Formula, Symmetry, Case, Functional, Mean isomer shift against Ir metal [mm/s]
CaYIr₆B₄, Pmmm, 193Ir Mössbauer spectrum, r2SCAN, -0.17
Ir₆Zn₅Ge, Cmmm, 193Ir Mössbauer spectrum, r2SCAN, -1.24
Y₂Ir₅AlB₂, P4/mbm, 193Ir Mössbauer spectrum, r2SCAN, -0.12
Ba₂Ir₁₂Si₇, P-6, 193Ir Mössbauer spectrum, r2SCAN, -0.52
Ir₃Te₂Se₄, C2/m, 193Ir Mössbauer spectrum, r2SCAN, -0.68
WCrIr₆, P4/mmm, 193Ir Mössbauer spectrum, r2SCAN, 0.51
RuIr3Si2, Pmc21, 193Ir Mössbauer spectrum, r2SCAN, -0.60
MnIr₅Ga₄, P4/mmm, 193Ir Mössbauer spectrum, r2SCAN, -1.06
LaIrZn, Pnma, 193Ir Mössbauer spectrum, r2SCAN, 1.78
Zr₂CoIrBi₂, Pm, 193Ir Mössbauer spectrum, r2SCAN, 0.38
Mo₂Ir₃Zn, P4/mmm, 193Ir Mössbauer spectrum, r2SCAN, 0.65
CrRuIr₄, C2/m, 193Ir Mössbauer spectrum, r2SCAN, 0.61